| crystal | space group | system | theory | calculated E_g [eV] |
|---|---|---|---|---|
| LiCa2PSe | P4/mmm | -4.5% biaxial strain in the (001) plane, other dimensions held | DFT (LDA) | 1.07 |
| SeTe₂ | R3m | - | HSE06+D3(BJ) | 0.69 |